Calculated properties

r²SCAN on r²SCAN+rVV10 geometries run on adsorbate-free Si(100) with buckled Si-Si dimers in a p(2×2) arrangement, reacted PCl3 (split into P (on Si) and 3 × Cl (on Si)), θ = 0.85 nm⁻² (remark: other products may be lower) finished: ΔE_vac (adsorbate-covered minus adsorbate-free surface) = 0.40 eV
DD-RSH-CAM run on 2H-WSe2, lead substitutional on tungsten finished: minimum stable charge state = -2 e
r²SCAN ΔSCF on r²SCAN+rVV10 geometries run on pristine surface of amorphous InGaZnO4, surface Zn atom (bonded to 3 O, and to 2 F of the adsorbate; 3.1 Å below the adsorbate-free surface's top heavy atom) beside reacted F2 (split into F (on Ga and Zn) and F (on Zn)), θ = 0.86 nm⁻² (remark: its lab check passed, but had no case like this; one small patch, and a learned potential made the glass; other products may be lower) finished: ΔEB(Zn 2p3/2) relative to the substrate line = 0.46 eV, Zn 2p3/2 BE shift from the substrate line (initial-state part only) = -0.09 eV, Zn 2p3/2 final-state shift vs. the substrate line = 0.55 eV
HISS run on an O vacancy with added N near the interface of amorphous SiO2 on amorphous InGaZnO4 (model 2), 3.2 Å into the amorphous InGaZnO4 from interface 1 (remark: one site in one model; a metastable level in HSE06; the same calculation in HSE06 missed its lab check) finished: (+1/0) charge transition level above the VBM of amorphous InGaZnO4 = 1.76 eV, (0/-1) charge transition level above the VBM of amorphous InGaZnO4 = 1.59 eV
r²SCAN+rVV10 run on antipolar Pbca Hf0.5Zr0.5O2 (100) slab in vacuum (7 cation layers), indices defined for lattice constants 10.0, 5.2, 5.1 Å, hafnium and zirconium occupying alternate planes, nothing adsorbed (remark: not checked against measurements) finished: bond length averaged over cation layer 1 counting inward from the surface with the higher vacuum level E_vac = 2.068 angstrom, bond length averaged over cation layer 2 counting inward from the surface with the higher vacuum level E_vac = 2.143 angstrom, bond length averaged over cation layer 3 counting inward from the surface with the higher vacuum level E_vac = 2.117 angstrom, bond length averaged over cation layer 4 counting inward from the surface with the higher vacuum level E_vac = 2.139 angstrom, bond length averaged over cation layer 5 counting inward from the surface with the higher vacuum level E_vac = 2.144 angstrom, bond length averaged over cation layer 6 counting inward from the surface with the higher vacuum level E_vac = 2.137 angstrom
RPBE//rev-vdW-DF2 run on Br atom transfer from adsorbed CH3Br to the Si-terminated Mo3Si(110) surface, leaving CH3* (remark: not checked against measurements) finished: reaction energy at infinite separation of the adsorbed species = -1.21 eV
RPBE on r²SCAN geometries run on Ta2N (P-31m, #162), nickel diffusion by exchange with a vacancy, substituting for Ta, as a complex with a vacant Ta site (remark: not checked against measurements) finished: Eb(solute–vacancy), with Eb > 0 for attraction = 0.28 eV
r²SCAN+rVV10//rev-vdW-DF2 run on CHC(CF3)O on the (211) surface of rhodium (remark: the same calculation in rev-vdW-DF2 missed its lab check; the slab's lower magnetic state isn't used) finished: formation energy ΔEf with respect to gaseous CH4, H2O, HF and H2 = 4.72 eV